Crystal & Space group & System & Theory & Frequency of the lowest Γ-point optical mode (negative values denote imaginary frequencies) [cm⁻¹] \\
\hline
rhombohedral RhAgS$_{2}$ & #166 & - & PET-OMat-S (machine-learned potential) & 66.64 \\
K2CdBr2Cl2 & C2/m & -0.75% biaxial strain in the (001) plane & GGA-PBEsol & 51.22 \\
trigonal CdBaO$_{2}$ & #152 & - & HSE06 & 30.89 \\
Mg4ZnS3Se2 & R3m & - & PET-OMAD-S (machine-learned potential) & 32.49 \\